First-principles data

AlMe3 adsorbed on a free monolayer of MoS2, undissociated, 0.72 molecules/nm²; ωB97M-V//r²SCAN+rVV10 (remark: not checked against measurements; counts from the monomer, though the vapour can be largely dimers); binding energy to the surface (negative if bound): -0.61 eV
hexafluoroacetylacetone (enol) adsorbed on Ge(100)-(2×1), with one H on each dimer atom, undissociated, 0.78 molecules/nm²; ωB97M-V//r²SCAN+rVV10 (remark: not checked against measurements); binding energy to the surface (negative if bound): -0.50 eV
Sc(MeCp)3 adsorbed on α-cristobalite SiO2(101) with 4.9 single silanols per nm², undissociated, 0.61 molecules/nm²; r²SCAN+rVV10 (remark: this method missed its lab check; partly dissociated, with a bond stretched by over 18%); binding energy to the surface (negative if bound): -1.17 eV
SiH3OH adsorbed on Ru/Si-terminated CsCl-type RuSi(110); RPBE//rev-vdW-DF2 (remark: the same calculation in rev-vdW-DF2 missed its lab check); ΔE_ads (negative for stable adsorption): -1.06 eV; formation energy referenced to gas-phase H2O, SiH4 and H2: -1.56 eV